Benchmark for ErSBr (Pmmn)

### Density
| source | value | notes |
|---|---|---|
| rVV10 | 5.371 g/cm³ | calculated |
| experiment | 5.39 g/cm³ | FeOCl type, X-ray density |